Calculated properties

SrCrO2 [P4/mmm], (100) in-plane biaxial strain of +2% by PBEsol+U (remark: doubtful: the result may have an error that comes from the set-up or the analysis) => maximum spin magnetic moment on a single atom 2.913 Bohr magnetons
Sr2NiSO6 [I4/m] by r2SCAN meta-GGA => maximum spin magnetic moment on a single atom 1.711 Bohr magnetons
MnCo2Al [P4/mmm] by PBEsol+SOC => maximum spin magnetic moment on a single atom 2.816 Bohr magnetons, magnitude of the largest atomic orbital magnetic moment 0.021 Bohr magnetons
Mn2SeTe [Pmmn], +3% (001) biaxial strain, out-of-plane dimension fixed by HSE06 hybrid DFT (remark: not the ground state) => maximum spin magnetic moment on a single atom 4.585 Bohr magnetons